DFT results

Ca2HfVO6 in P2_1/c | r²SCAN+U | magnetic moment per atom: 0.1 Bohr magnetons per atom
PtICl3 in C2/m | r²SCAN with spin–orbit coupling | SOC-induced valence-band spin splitting: 0.00 meV | linear-in-k valence-band spin-splitting parameter: 0.00 eV Å | SOC-induced conduction-band spin splitting: 0.00 meV | conduction-band spin-splitting constant α: 0.00 eV Å
Cs2LaCeSe4 in P-3m1 | r²SCAN+rVV10 shifted to the HSE06 gap | long-wavelength refractive index: 2.07 | ε∞: 4.28 | 589 nm refractive index: 2.13 | optical anisotropy Δn in the long-wavelength limit: 0.066 | birefringence at 589 nm: 0.077 | Abbe coefficient: 23
MgAgZn2 in I-4m2 | r2SCAN | worst-axis ρ0λ: 11.3 ×10⁻¹⁶ Ω m²
LaNiAl4 in Cmcm | r2SCAN | ε2 at 3 eV excluding the intraband (Drude) term: 17 | ε2 at 5 eV excluding the intraband (Drude) term: 8.7
Pb2SnCl8 in C2/m | r²SCAN+rVV10 | per-atom electron population of the occupied Pb(6s) states: 2.0 | DOS-weighted average of E − E_VBM over occupied Pb 6s states: -5.72 eV | per-atom electron population of the occupied Pb(6p) states: 1.2 | per-atom electron population of the occupied Sn(5s) states: 1.1 | DOS-weighted average of E − E_VBM over occupied Sn 5s states: -8.13 eV | per-atom electron population of the occupied Sn(5p) states: 1.7
Mo2Ni3Ir4 in C2/m, recoil-free γ-ray resonance absorption by iridium-193 | r2SCAN | average isomer shift relative to Ir metal: 0.95 mm/s
Pd4CuAu4 in I4/mmm | r2SCAN | mean Bader basin volume V_Bader of Pd: 15.2 Å^3 | mean Bader basin volume V_Bader of Cu: 11.3 Å^3 | mean Bader basin volume V_Bader of Au: 17.3 Å^3